Computed values

Formula; Case; Functional; Remark; Result
Pca2_1 Hf0.5Zr0.5O2 (011) slab in vacuum (8 cation layers); each surface loses 1 O per 37 Å² cell and gains 2 F per atom lost, polar direction c, Hf and Zr ordered in alternate layers, face polarities refer to the film as cut; r²SCAN+rVV10; "not checked against measurements; the film left that phase as it relaxed, and what it became depends on the search"; "bond length averaged over cation layer 1 counting inward from the face toward which the polarization points 2.075 angstrom; bond length averaged over cation layer 2 counting inward from the face toward which the polarization points 2.140 angstrom; bond length averaged over cation layer 3 counting inward from the face toward which the polarization points 2.118 angstrom; bond length averaged over cation layer 4 counting inward from the face toward which the polarization points 2.125 angstrom; bond length averaged over cation layer 5 counting inward from the face toward which the polarization points 2.107 angstrom; bond length averaged over cation layer 6 counting inward from the face toward which the polarization points 2.114 angstrom"
a free-standing (111) film of 2 cation layers cut from rhombohedral (R3) HfO2; indexed on a 5.1 × 5.1 × 5.1 Å cell, bare, faces named by its polarization as cut; r²SCAN+rVV10; "not checked against measurements; the film left that phase as it relaxed, and what it became depends on the search"; "bond length averaged over cation layer 1 counting inward from the face toward which the polarization points 2.174 angstrom; bond length averaged over cation layer 2 counting inward from the face toward which the polarization points 2.174 angstrom"
a free-standing (101) film of 8 cation layers cut from non-polar orthorhombic (Pbcn) ZrO2; indexed on a 5.0 × 5.6 × 5.2 Å cell, with 3 H2O taken up on each face per 41 Å² cell; r²SCAN+rVV10; "not checked against measurements; the Pbcn crystal isn't quite a minimum"; "average nearest-neighbour bond length in cation plane 1 counted inwards from the surface (mean of upper and lower faces) 2.117 angstrom; average nearest-neighbour bond length in cation plane 2 counted inwards from the surface (mean of upper and lower faces) 2.122 angstrom; average nearest-neighbour bond length in cation plane 3 counted inwards from the surface (mean of upper and lower faces) 2.105 angstrom; average nearest-neighbour bond length in cation plane 4 counted inwards from the surface (mean of upper and lower faces) 2.107 angstrom"